{"formula": "B11 TiCu", "xc": "MACE-MPA-0 (machine-learned potential)", "energy relative to the P-6m2 structure [meV/atom]": -245.7}